DFT results

| Formula | Space group | Case | Method | Remark | Result |
|---|---|---|---|---|---|
| (110)-oriented tetragonal Rh₃PtAl₄ surface | P4/mmm, No. 123 | 10.4 Å slab | optB88-vdW | - | D(E) averaged from about 0.2 eV below to about 0.2 eV above E_F 0.393 states/eV per atom |
| monoclinic Y₄GaScN₆ | C2/m, No. 12 | - | DFT-PBEsol | - | electron effective mass m* 0.25 m₀ |
| (100)-oriented tetragonal ZrMnPt₂ surface | I4/mmm, No. 139 | 10.0 Å slab | DFT-PBEsol | - | surface energy 2.19 J m⁻² |
| trigonal CsKTeSe | P3m1, No. 156 | - | DFT (LDA) | - | hole effective mass m_h* harmonically averaged over directions 1.353 m₀ |
| trigonal Hf₃AuCu₂Zn₃ | P31m, No. 157 | - | DFT-PBEsol | - | D(E) averaged from about 0.4 eV below to about 0.4 eV above E_F 0.600 states/eV per atom |
| (100)-oriented tetragonal EuCuOSe surface | P4/nmm, No. 129 | 5.9 Å slab | DFT-HSE06 | doubtful: it includes the strain energy of another functional's geometry | surface energy 0.89 J m⁻² |
| (11-20)-oriented rhombohedral Ba₂PtAl surface | R3m, No. 160 | 8.9 Å slab | WC | - | work function φ 1.92 eV |
| Co2In3 | P-3m1 | (10-10) surface, 11.3 Å film | PET-OMat-S (machine-learned potential) | - | surface energy 1.23 J m⁻² |
| rhombohedral MgHf₂C | R-3m, No. 166 | Si at the C position, 1 of 13 replaced | rev-vdW-DF2 | - | D(E) averaged from about 0.4 eV below to about 0.4 eV above E_F 0.438 states/eV per atom |
| orthorhombic In₅GaAs₄Sb₂ | Pmm2, No. 25 | Sn at the In position (site 1 of 5), 1 of 10 replaced | N12 | doubtful: it includes the strain energy of another functional's geometry | substitution energy E_sub 0.50 eV |
| (110)-oriented tetragonal ordered Hf₀.₂Ti₀.₈C surface | I4/mmm, No. 139 | 8.7 Å slab | DFT-r2SCAN | - | D(E) averaged from about 0.2 eV below to about 0.2 eV above E_F 0.150 states/eV per atom |
| (100)-oriented monoclinic Pb₄S₂SeTe surface | C2/m, No. 12 | 21.1 Å slab | DFT-PBEsol | - | ionization potential (IP) 5.16 eV |
| tetragonal Mo₈Ru | I4/mmm, No. 139 | - | DFT-PBEsol | without LO-TO splitting | ω_max(Γ) 249 cm^-1 |
| hexagonal GaAl₂C | P6₃/mmc, No. 194 | - | r2SCAN+D3(BJ) | doubtful | D(E) averaged from about 0.4 eV below to about 0.4 eV above E_F 0.215 states/eV per atom |
| Co₄Cu | - | thin film exposing the (110) face, approx. thickness: 12 Å, orientation: {210} (parent cubic basis), substitution: Pt for outermost Co | DFT (LDA) | - | D(E) averaged from about 0.2 eV below to about 0.2 eV above E_F 1.115 states/eV per atom; spin polarization near the Fermi level -71.16 %; maximum atom-resolved spin moment 1.779 μB |
| LaAgCu | - | thin film exposing the (110) face, approximately 8 Å thick, indexed in the ordered unit cell, with Lu on the outermost La sites | DFT-HSE06 | - | theoretical band gap 0.00 eV |